Calculated properties

[DFT-PBEsol] baddeleyite-type HfO₂, Si at the Hf position (Si_Hf), charge q = 0, with off-site relaxation of Si (remark: rough, as an atom is too loosely held to be harmonic): Si–O bond-stretching force constant (closest O atom among the neighbours of Si and of its original site) = 17.3 eV/Å², longitudinal force constant between Si and the 2nd nearest of the O atoms neighboring it or its starting site = 14.7 eV/Å², stretching constant k(Si–O) for the 3rd–4th nearest O among atoms neighboring Si or its starting site = 9.6 eV/Å², k_stretch(Si–O) for the 5th closest O to Si among those adjacent to it or to its initial site = -4.0 eV/Å², k_stretch(Si–O) for the 6th closest O to Si among those adjacent to it or to its initial site = -3.5 eV/Å², k_stretch(Si–O) for the 7th closest O to Si among those adjacent to it or to its initial site = -1.4 eV/Å²